{"compound": "Fe₂Pt₃Ni₃", "space_group": "P-4m2", "system": "V_Fe⁰ (next to 8 Ni and 4 Pt), under -2% of biaxial strain in the (001) plane, 32-atom cell, from the pure elements", "method": "PBEsol", "formation enthalpy [eV]": 1.62}
{"compound": "RhNiAs", "space_group": "P4/nmm", "system": "Rh_Ni⁰, 24-atom cell, from the pure elements", "method": "LAK", "remark": "doubtful: it includes the strain energy of another functional's geometry", "formation enthalpy [eV]": 0.48}
{"compound": "Li₄Zn₄As₃P", "space_group": "P-43m", "system": "V_Zn⁰, 24-atom cell, from the pure elements", "method": "LDA", "remark": "doubtful: it includes the strain energy of another functional's geometry", "formation enthalpy [eV]": 2.05}
{"compound": "CoAg₂Cu", "space_group": "Cm", "system": "V_Cu⁰ (next to 5 Ag, 2 Co and 5 Cu), 24-atom cell, from the pure elements", "method": "MACE-MPA-0 (machine-learned potential)", "formation enthalpy [eV]": 0.83}
{"compound": "zincblende Si₀.₅Ge₀.₅", "space_group": "F-43m", "system": "Fᵢ⁰, 32-atom cell, Ge-rich", "method": "r²SCAN", "formation enthalpy [eV]": -1.23}
{"compound": "TiMnPd₂Sb₂", "space_group": "R3m", "system": "V_Sb⁰ (site 2 of 2), 24-atom cell, from the pure elements", "method": "LDA", "formation enthalpy [eV]": 3.82}
{"compound": "ordered In₀.₄Ga₀.₆Sb", "space_group": "Cm", "system": "V_Sb⁰ (site 1 of 5), 30-atom cell, from the pure elements", "method": "PBEsol", "remark": "doubtful: it relaxed to a cell whose proportions differ from the given one's by over 8%", "formation enthalpy [eV]": 2.72}
{"compound": "CdHgSSe", "space_group": "Pmm2", "system": "V_S⁰, 32-atom cell, from the pure elements", "method": "PET-MAD-S 1.6 (machine-learned potential)", "formation enthalpy [eV]": 1.99}
{"compound": "GeSi₂C₂Sn", "space_group": "I-4m2", "system": "V_Ge⁰, 54-atom cell, from the pure elements", "method": "MACE-MPA-0 (machine-learned potential)", "remark": "doubtful: it relaxed to a cell whose proportions differ from the given one's by over 8%", "formation enthalpy [eV]": -0.10}
{"compound": "cubic Ca₂Ge", "system": "Caᵢ⁰, 48-atom cell, Ge-rich", "method": "PET-OMat-S (machine-learned potential)", "formation enthalpy [eV]": 1.29}
{"compound": "trigonal Mg₃Sb₂", "system": "V_Mg⁰ (7-fold site), under -1.5% of biaxial strain in the (0001) plane, 45-atom cell, Mg-rich", "method": "PET-OMAD-S (machine-learned potential)", "formation enthalpy [eV]": 1.53}
{"compound": "La₂Y₂Lu₂O₉", "space_group": "P3m1", "system": "Cuᵢ⁰, 45-atom cell, from the pure elements", "method": "PBE", "formation enthalpy [eV]": 4.08}
{"compound": "Sc₂AsPO₈", "space_group": "I-4m2", "system": "V_O⁰ (next to 1 P), 48-atom cell, from the pure elements", "method": "MACE-MPA-0 (machine-learned potential)", "formation enthalpy [eV]": 4.52}
{"compound": "GaN", "system": "V_N⁰, 36-atom cell, Ga-rich", "method": "PBEsol", "remark": "doubtful: it includes the strain energy of another functional's geometry", "formation enthalpy [eV]": 2.67}
{"compound": "Na₂TaNbO₆", "space_group": "C2", "system": "Nbᵢ⁰, 30-atom cell, from the pure elements", "method": "PET-OMat-S (machine-learned potential)", "formation enthalpy [eV]": 3.46}
{"compound": "Nb₂AlC MAX phase", "space_group": "P6₃/mmc", "system": "V_Al⁰, 32-atom cell, from the pure elements", "method": "PBE", "formation enthalpy [eV]": 3.18}
{"compound": "1:2 ordered perovskite Ba₃MgNb₂O₉", "system": "V_O⁰ (next to 2 Nb), 30-atom cell, from the pure elements", "method": "r²SCAN", "formation enthalpy [eV]": 6.62}
{"compound": "RbLaRu₂O₆", "space_group": "P4/mmm", "system": "V_O⁰ (site 3 of 3), 30-atom cell, from the pure elements", "method": "MACE-MPA-0 (machine-learned potential)", "formation enthalpy [eV]": 3.74}
{"compound": "HfTaN2", "space_group": "Amm2", "system": "neutral N vacancy (site 1 of 2), 36-atom cell, from the pure elements", "method": "r²SCAN", "remark": "doubtful: it includes the strain energy of another functional's geometry", "formation enthalpy [eV]": 3.07}
{"compound": "ordered MoSe₀.₅Te₁.₅", "space_group": "P3m1", "system": "Se_Mo⁰ (next to 3 Se and 3 Te), 24-atom cell, from the pure elements", "method": "vdW-DF-cx", "remark": "doubtful: it includes the strain energy of another functional's geometry", "formation enthalpy [eV]": 4.06}
{"compound": "MgSnN₂", "space_group": "P-6m2", "system": "V_Sn⁰, 32-atom cell, from the pure elements", "method": "LDA", "remark": "doubtful: it includes the strain energy of another functional's geometry", "formation enthalpy [eV]": 6.82}
{"compound": "In6AlAs7", "space_group": "P1", "system": "neutral As vacancy (site 5 of 7), 28-atom cell, from the pure elements", "method": "SCAN", "remark": "doubtful: it includes the strain energy of another functional's geometry", "formation enthalpy [eV]": 2.60}
{"compound": "Ni₃S₄", "space_group": "I4₁/amd", "system": "Ni_S⁰, 28-atom cell, Ni-rich", "method": "r²SCAN", "formation enthalpy [eV]": 1.34}
{"compound": "Ba2ZrTiO6", "space_group": "Fm-3m", "system": "neutral Ti-on-Zr antisite, 40-atom cell, from the pure elements", "method": "r²SCAN", "formation enthalpy [eV]": 0.94}
{"compound": "ordered Ta₀.₂₅Nb₀.₇₅P", "space_group": "Pm", "system": "V_Ta⁰, 32-atom cell, from the pure elements", "method": "r²SCAN", "remark": "doubtful: it includes the strain energy of another functional's geometry", "formation enthalpy [eV]": 2.22}
{"compound": "Sr₂H₃I", "space_group": "P-3m1", "system": "V_I⁰, 24-atom cell, from the pure elements", "method": "r²SCAN", "formation enthalpy [eV]": 4.00}
{"compound": "Co₇Al₉", "space_group": "Pm-3m", "system": "V_Co⁰ (site 2 of 3), 32-atom cell, Co-rich", "method": "optB86b-vdW", "remark": "doubtful: it includes the strain energy of another functional's geometry", "formation enthalpy [eV]": 1.33}
{"compound": "ordered GeS₀.₅Te₀.₅", "space_group": "Pm", "system": "V_Te⁰, 32-atom cell, from the pure elements", "method": "PBEsol", "remark": "doubtful", "formation enthalpy [eV]": 1.52}
{"compound": "NaSbTe₂", "space_group": "R-3m", "system": "Teᵢ⁰, 28-atom cell, from the pure elements", "method": "PET-OMat-S+D3(BJ) (machine-learned potential)", "formation enthalpy [eV]": 1.74}
{"compound": "LaCo2Ge", "space_group": "R-3m", "system": "neutral La vacancy, 32-atom cell, from the pure elements", "method": "r²SCAN", "formation enthalpy [eV]": 3.81}
{"compound": "Ir₂Pd", "space_group": "I4/mmm", "system": "V_Ir⁰, 27-atom cell, Pd-rich", "method": "rev-vdW-DF2", "remark": "doubtful: it includes the strain energy of another functional's geometry", "formation enthalpy [eV]": 1.88}
{"compound": "Co₃NiSi₈", "space_group": "Pmmm", "system": "V_Si⁰ (next to 3 Co, 1 Ni and 6 Si), 24-atom cell, from the pure elements", "method": "revPBE", "remark": "doubtful: it includes the strain energy of another functional's geometry", "formation enthalpy [eV]": 1.88}